a-In$_{0.7}$B$_{0.3}$O$_{1.09}$N$_{0.27}$/4H-SiC stack / dielectric-dependent PBE0 (remark: a learned potential made the glass) / theoretical dielectric film band gap (E$_g$): 2.900 eV